SmNi2Sb2 [P4/nmm, #129], (201) surface, no spin | r²SCAN | surface energy σ: 0.94 J/m²
YRh3P2 [C2/m, #12], (100) surface | r²SCAN | surface energy σ: 1.61 J/m²
Ti2N [Cmcm, #63], (011) surface | r²SCAN | surface energy σ: 2.10 J/m²
NaTi5Te10 [P-1, #2], (01-1) surface, another cut | r²SCAN+rVV10 | surface energy σ: 0.22 J/m²
V5Ga2C3 [R-3m], (01-15) surface | r²SCAN | surface energy σ: 2.22 J/m²
Tb2Ir2Sn [C2/c, #15], (11-3) surface | r²SCAN | surface energy σ: 1.31 J/m²
Ag2CdGeTe3Se [P1], (100) surface | r²SCAN+rVV10 (remark: perhaps lowered by a distortion) | surface energy σ: 0.41 J/m²
YSn2 [Cmcm], (150) surface | r²SCAN | surface energy σ: 0.88 J/m²